Task: estimate the r2SCAN meta-GGA result for B (C2) (no spin).
Answer: modulus of elasticity in shear 163 GPa and Young's modulus 386 GPa
As measured, B (phase not stated) has a shear modulus of 203 GPa and a Young's modulus of 400 GPa (fiber).

Q: What does r2SCAN meta-GGA give for a Ti<sub>4</sub>Co<sub>2</sub>Pd<sub>3</sub>Sn<sub>4</sub>(103) slab (P4<sub>2</sub>/nmc, tetragonal)?
A: The workfunction is 4.04 eV.